r2SCAN+rVV10 run on OH-terminated m-HfO2(-111) (terminal OH: 2.3 nm⁻², bridging OH: 2.3 nm⁻²), Cl atom (bonded to Ga, and to Hf of the surface; one of 2 alike) of intact adsorbed GaCl3, coverage 0.76 per nm² finished: bonded Cl–Ga distance = 2.21 Å, Cl–Hf(surf) bond length = 2.77 Å, height above the topmost non-hydrogen atom of the adsorbate-free surface = 0.9 Å
HSE06 ΔSCF on r2SCAN+rVV10 geometries run on clean β-Si3N4(10-10) surface, C atom (in C2H5; bonded to 2 H and C, and to Si of the surface) of reacted ZnEt2 (split into C2H5Zn (on N) and C2H5 (on Si)), coverage 0.76 per nm² (remark: its lab check passed, but had no case like this; other products may be lower) finished: EB(C 1s) (adsorbate-free surface E_vac = 0, calibrated to one experimental line) = 289.92 eV
r²SCAN run on tantalum diboride (P6/mmm), migration of the fluorine interstitial, at the highest saddle for diffusion within the (001) plane, F next to 2 B (remark: the real crystal is probably full of vacancies, unlike this ideal one; rough, from a coarse k-mesh) finished: defect relaxation volume = 14.4 Å3
PBEsol on rescaled r2SCAN geometries run on TaSi2 (P6222), C trapped at a vacancy of Si (remark: not checked against measurements) finished: log10 of the vacancy concentration per host atom required to trap 50% of the C at 100 °C = -32.4, log10 of the vacancy concentration per host atom required to trap 50% of the C at 400 °C = -18.7, log10 of the vacancy concentration per host atom required to trap 50% of the C at 800 °C = -12.3
r2SCAN on HSE06 geometries run on wurtzite zinc oxide, silver–hydrogen defect pair (Ag_Zn–H_i), charge +1, spin 1/2, about Cs symmetry, nucleus: Zn with 4 O at 1.96 to 2.01 Å, 3.76 Å from the atom with the most spin (remark: sensitive to the k-mesh; the isotropic part lacks core polarization) finished: isotropic part of the zinc-67 hyperfine coupling = -5.79 MHz, b(⁶⁷Zn) (hyperfine convention A∥ = a + 2b) = 1.51 MHz
HSE06 on r2SCAN geometries run on amorphous oxide of Ga and Zn in the atomic ratio 1:1, Ga atom (bonded to 4 O; 3.50 Å from the defect) at an O vacancy with one H 2.2 Å away (charge -1; as H on metal; the missing O was bonded to 1 Ga and 3 Zn; the metals nearest to the vacant site are Ga at 1.5 Å, Zn at 1.7 Å, Zn at 1.8 Å, Zn at 2.0 Å and Ga at 3.3 Å) (remark: such values missed their lab check; a learned potential made the glass; metals trap two of the electrons) finished: C_Q(⁷¹Ga) = 13.7 MHz
r2SCAN on HSE06 geometries run on wurtzite gallium nitride, calcium–manganese defect pair (Ca_Ga–Mn_Ga), charge 0, spin 3/2, about Cs symmetry, nucleus: Ga with 4 N at 1.94 to 1.97 Å, 3.14 Å from the atom with the most spin, mean of 2 alike (remark: the isotropic part lacks core polarization; in a test radical the isotropic part was over 25% off the all-electron value) finished: Fermi contact term for ⁶⁹Ga = 14.4 MHz, b(⁶⁹Ga) (axial hf term, A∥ = a + 2b) = 0.83 MHz
RPBE on r2SCAN geometries run on NiSi (Pnma), Hf migration by the vacancy mechanism, on Ni's site, paired with a vacancy of Ni, axes b < a < c, rich limits set by the pure elements or spontaneous vacancies, ignoring other compounds (remark: the same calculation in r2SCAN missed its lab check; an upper bound; diffusion in real samples may be far faster) finished: diffusion activation energy at the equilibrium vacancy concentration under Ni-rich conditions = 3.16 eV, diffusion activation energy at the equilibrium vacancy concentration under Si-rich conditions = 2.23 eV
r2SCAN+rVV10 run on single Ru adatom at a close-packed step on vicinal Au(100) (remark: the adatom is metastable, as it's lower once it enters or rearranges the surface) finished: adsorption energy difference between the foot of the step and the terrace (step minus terrace, negative if the step is favored) = -0.261 eV
ωB97M-V//r2SCAN+rVV10 run on hydroxylated anatase TiO2(001) with 4.7 terminal OH/nm², reaction O-Ti(OEt)3* + H2O → O-Ti(OH)(OEt)2* + EtOH (co-reactant's ligand exchange; following O-H* + Ti(OEt)4 → O-Ti(OEt)3* + EtOH; the grafted Ti is bonded to one O and one OH of the surface), 1.28 nm² cell (remark: not checked against measurements) finished: reactant adsorption energy (negative if bound) = -0.55 eV, E(separated products) − E(separated reactants) = 0.25 eV, reaction energy ΔE, separated reactants → adsorbed products (before desorption) = -0.49 eV, energy required to desorb the gaseous product = 0.74 eV
RPBE ΔSCF on r2SCAN+rVV10 geometries run on bare (001) surface of C54-TiSi2, Ga atom (bonded to Si of the surface) of reacted GaCl3 (split into Ga (on Si) and 3 × Cl (on Ti)), coverage 0.64 per nm² (remark: its lab check passed, but had no case like this; the thin slab distorts; the surface is metastable, as it has a lower form; its calibration, in a metal, may not carry over; other products may be lower) finished: Ga 2p3/2 BE (vs. EF, one-point calibration to experiment) = 1117.12 eV
r2SCAN on r2SCAN+rVV10 geometries run on amorphous GeO2, reaction Ge-O + CH3OH → Ge-OCH3 + H-O of one molecule with one Ge-O bond, at one 1.76 Å bond picked as typical, with the attacked Ge bonded to 4 O, and the leaving O to 2 Ge at an angle of 126° to the bond (remark: barely checked against measurements; a learned potential made the glass; probably about 0.2 eV too low, to judge by coupled cluster on molecules; the attacked bond doesn't fully break) finished: ΔE‡ (relative to the separated gas molecule and glass) = 1.22 eV, ΔE‡ relative to the molecule's lowest minimum beside the bond = 1.54 eV
r2SCAN+rVV10 + transition-state theory with a kT/h prefactor run on regular La-O bond near the a-La2O3/a-SiO2 interface, 0.1 Å into the amorphous SiO2 from interface 1, total charge 0, reaction: La-O + H2O → La-OH + H-O (remark: one path at one site in one model; the bonds that change differ from those named; an end point may not be fully relaxed; not checked against measurements) finished: base-10 logarithm of the zero-point-corrected forward rate in s⁻¹ at 125 °C = -21.1, base-10 logarithm of the zero-point-corrected forward rate in s⁻¹ at 400 °C = -7.0, log10(k_rev/s⁻¹) with zero-point energy correction at 125 °C = 11.0, log10(k_rev/s⁻¹) with zero-point energy correction at 400 °C = 12.0
rev-vdW-DF2 run on adsorbate-free RuAl(110), ordered monolayer of the sulfonic acid C18H38O3S (R-SO3H → RSO3* + ½ H2, R = octadecyl), 3.99 molecules per nm², 1 per cell (remark: this kind of calculation missed its lab check; r2SCAN+rVV10's magnetism here may be an artefact; such tilts were far too large) finished: off-normal tilt of the molecular chains = 46 °
r²SCAN run on Sn-doped InN (P63mc, 6.25% of In sites substituted, 2.0×10²¹ cm⁻³), periodic array of neutral dopants, at the undoped r2SCAN lattice (remark: the same calculation in HSE06 missed its lab check) finished: Δm*_opt/m*_opt due to SOC (rigid-band undoped host, same electron count) = 0.0 %
BEEF-vdW on rev-vdW-DF2 geometries run on Co(0001) (clean surface), ordered monolayer of the thiol C11H25NS (R-SH → RS* + ½ H2, R = 11-aminoundecyl), 5.44 molecules per nm², 2 per cell (remark: this kind of calculation missed its lab check; such changes were mostly too negative) finished: WF shift vs. uncoated substrate = -1.39 eV
rev-vdW-DF2 run on reaction Pt(CH3)2(CO)2* → Pt(CH2)(CH3)(CO)2* + H* on Si-terminated PtSi(011) (axes b < a < c) precovered with 3.8 CH3 per nm², 1.58 nm² cell finished: TS C···H distance (bond cleavage) = 1.54 Å, magnitude of the imaginary frequency at the transition state in the rigid-slab approximation = 1245 cm^-1, net adsorbate charge at the transition state from Bader analysis = -1.35 e, zero-point energy contribution to the forward activation barrier = -0.17 eV
PBE0-D3(BJ)/SMD//B3LYP-D4 with no outer waters run on aqueous conversion of [WOCl(OH)3(H2O)]⁻ (distorted octahedral, doublet) to [WOCl(OH)3]⁻ (trigonal bipyramidal, doublet), balanced by liquid water (remark: not checked against measurements) finished: standard free energy change ΔG° at 25 °C = -14.5 kJ mol⁻¹
HSE06-D3//r2SCAN+rVV10 run on N2H4 on fluorinated cubic bixbyite Y2O3(111) with F_br at 3.1 nm⁻², coverage 0.52 per nm², intact (remark: not checked against measurements) finished: E_ads (negative for stable adsorption) = -1.42 eV
r2SCAN molecular dynamics run on reconstructed amorphous Al2O3 with F, one impact of a neutral 25 eV H atom, incident along the normal, aimed at a point 0.1 Å from the highest Al atom, on a line that passes 0.84 Å from F 1.3 Å above the top and 0.10 Å from Al at the top, slab at 0 K, depths below the host's highest atom, negative above it (remark: one trajectory, not a mean; a learned potential made the glass) finished: Ek(slab) after 5.6 fs = 0.90 eV, Ek(slab) after 6.6 fs = 2.51 eV, Ek(slab) after 8.6 fs = 2.61 eV, Ek(slab) after 10.5 fs = 2.24 eV, Ek(slab) after 11.5 fs = 2.04 eV, Ek(slab) after 13.4 fs = 1.66 eV
r2SCAN with HSE06 band edges run on magnesium aluminate spinel (Fd-3m), iron interstitial (Fe_i), in the growth that favours it most, with chemical potentials relative to the elements of 0 eV for Fe (remark: a lower state may be missing; the defect may not keep this charge in a larger cell; an unsure finite-size correction; not checked against measurements) finished: formation energy at the VBM for charge state +5 = -4.97 eV
LAK on r2SCAN geometries run on amorphous In-Ga-Zn oxide (In:Ga:Zn = 1:4:1), O atom (bonded to 3 Ga; 2.34 Å from the defect) at interstitial H (charge -1; as H on metal; nearest metals Ga at 1.6 Å, Zn at 2.4 Å, Ga at 2.8 Å, Zn at 2.9 Å and Ga at 3.0 Å) (remark: such values missed their lab check; a learned potential made the glass; usually not the lowest form at this charge) finished: C_Q (e²qQ/h) of ¹⁷O = 5.33 MHz
r²SCAN run on niobium trialuminide (I4/mmm), D022 structure, in tension along [001], other stresses relaxed finished: E_strain at tensile strain ε = 1% = 1.4 meV per atom, E_strain at tensile strain ε = 2.5% = 8.3 meV per atom, E_strain at tensile strain ε = 5% = 31.8 meV per atom, E_strain at tensile strain ε = 7.5% = 68.8 meV per atom, E_strain at tensile strain ε = 10% = 117.1 meV per atom, E_strain at tensile strain ε = 12.5% = 175.0 meV per atom
r2SCAN ΔSCF on r2SCAN+rVV10 geometries run on pristine In0.5Ga0.5As (110) facet, surface Ga atom (bonded to 3 As, and to C of the adsorbate; 0.7 Å below the adsorbate-free surface's top heavy atom) beside intact adsorbed CO, coverage 0.69 per nm² (remark: its lab check passed, but had no case like this; the alloy is an ordered stand-in) finished: Ga 2p3/2 CLS relative to the substrate component = 0.25 eV, initial-state component of the Ga 2p3/2 binding energy shift with respect to the substrate line = 0.02 eV, final-state term of ΔEB(Ga 2p3/2) relative to the substrate peak = 0.23 eV